Al3 V1 Zr2 in R-3m, No. 166, (10-11) surface | r2SCAN meta-GGA | γ_surf: 1.93 J/m^2
O7 Sm2 Ti2 in Fd-3m, No. 227 | G0W0@r2SCAN (remark: 4f levels left out) | calculated QP gap at the G0W0 level: 4.79 eV [lab value: optical gap 3.8 eV (pyrochlore, powder, 298 K, direct, UV-visible absorption Tauc plot)]
AgMg2InS4 in Pmn21 | G0W0@r2SCAN (with r2SCAN's spin-orbit coupling added) | calculated smallest direct gap from G0W0 with spin-orbit coupling: 3.29 eV | calculated offset of the smallest direct gap above the band gap in G0W0 with SOC: 0.00 eV
BeHgSi2As4 in I-4 | the study of doping limits (r2SCAN, against HSE06's band edges) | n-type doping limit below the conduction band minimum: 0.692 eV | p-type Fermi level limit above E_v: 0.17 eV
Ca1 Rh2 Si2 in I4/mmm, No. 139, (001) surface | r2SCAN meta-GGA | γ_surf: 1.30 J/m^2
Mg2MnNb2O8 in C2/c | r2SCAN+U | K_0: 143 GPa
Sn1 Te4 Zr1 in Cmc2₁, No. 36 | HSE06 hybrid DFT | calculated min. direct gap: 0.56 eV | calculated electronic band gap E_g with SOC included: 0.38 eV
P2 Ru3 in P-3, No. 147 | r2SCAN meta-GGA | theoretical density: 8.78 g/cc | atomisation energy per atom: 5.69 eV atom⁻¹ | density of states at the Fermi level: 0.446 per eV per atom
Cu2BeGeS4 in I-4 | r2SCAN meta-GGA | theoretical density: 4.08 g/cc | signed distance to the hull of all other phases (positive above): -1 meV per atom | atomisation energy per atom: 4.03 eV atom⁻¹
O5 Y2 Zr1 in Cmc2₁, No. 36 | r2SCAN meta-GGA | mean atomic volume: 15.7 Å3/atom
Ag1 Ge1 Yb1 in P-62m, No. 189 | GGA-PBEsol | net spin moment: 0.00 μB/atom
Au3 Ba1 Li2 in Cmcm, No. 63 | GGA-PBEsol | net spin moment: 0.00 μB/atom
Sc1 Te2 in P-3m1, No. 164 | r2SCAN+rVV10, harmonic | min ω_opt(Γ) (r2SCAN, < 0 if imaginary): 87 cm^-1 | ω_max(Γ) (r2SCAN, no LO-TO splitting): 225 cm^-1 | lowest cell-doubling phonon frequency (r2SCAN, negative if imaginary): 13 cm^-1 | max. imag. phonon freq. (r2SCAN, listed as negative, 0 if none): 0 cm^-1 | r²SCAN maximum phonon frequency ω_max: 231 cm^-1 | first moment of the normalized r2SCAN phonon density of states: 124 cm^-1
Zr4Zn2O in Fd-3m, (111) surface, slab: large | r2SCAN meta-GGA | adsorption energy E_ads of H at the r2SCAN level: -1.36 eV
NiTiTeO6 in P-31c | r2SCAN+U | mean atomic volume: 10.9 Å3/atom
As2 Mg1 Ni5 in Immm, No. 71 | r2SCAN meta-GGA | mean atomic volume: 13.2 Å3/atom
Ta4V9 in R-3m, (10-14) surface | r2SCAN meta-GGA | γ_surf: 2.64 J/m^2
Hg2 K1 Pd3 in P6/mmm, No. 191, (11-21) surface | r2SCAN meta-GGA | γ_surf: 0.84 J/m^2
As12 Be8 Ge1 P4 Sn7 in P1, No. 1, (230) surface | r2SCAN meta-GGA (remark: may be polar) | γ_surf: 0.93 J/m^2
TlSbP2Se6 in P21, (10-2) surface | r2SCAN+rVV10 | γ_surf: 0.28 J/m^2
Be1 Cd3 Te4 in P-43m, No. 215, C interstitial | the study of a defect in DD-RSH-CAM (with r2SCAN+rVV10's lattice and size correction) | donor ionisation energy E_C − E_D calculated with DD-RSH-CAM: 0.85 eV | acceptor charge transition level (CTL) of the defect above E_V in DD-RSH-CAM: 1.55 eV | deepest defect level from the nearest band edge (DD-RSH-CAM): 0.85 eV
1T-SiTe₂ in P-3m1, No. 164 | optB86b-vdW | heat of formation: 0.06 eV atom⁻¹
AlHf3N2 in P63/mmc | r2SCAN, at 300 K with vibrations | phonon-corrected volume V at 300 K from the r2SCAN meta-GGA: 14.37 Å3/atom
I2 Se2 V1 in C2/m, No. 12, (021) surface | r2SCAN+D4 | γ_surf: 0.14 J/m^2